First-principles data

Task: estimate the r²SCAN on HSE06 geometries result for a V_O-Si_La pair in hexagonal La2O3 (P-3m1) (charge 0, spin 1/2, on the O site with 4 La at a mean 2.39 Å, about Cs symmetry, nucleus: La with 6 O at 2.38 to 2.76 Å, with the most spin, mean of 2 alike) (remark: hardly checked against measurements for such a metal; this charge is never the stable one; the orbital term is left out, and may be large; the isotropic part lacks core polarization).
Answer: isotropic HFCC for lanthanum-139 131 MHz and anisotropic ¹³⁹La hyperfine coupling constant b (A∥ = a + 2b) 16.3 MHz